DFT results

When the recoil ejection of OH from the surface of non-crystalline SiO2 with 2.1 O–Si(CH3)3 and 2.1 OH per nm² (OH launched as a whole along the outward normal, its O having 1 bond to surface Si and lying 4.09 Å below the outermost atom, 1.45 nm² surface cell, T = 0 K) is calculated with r2SCAN molecular dynamics (remark: not checked against measurements; may be off, as the trajectory didn't conserve energy well; a learned potential made the glass), the outward kinetic energy left to the OH once it has escaped (estimated after a recoil of 8.33 eV) is 0.22 eV.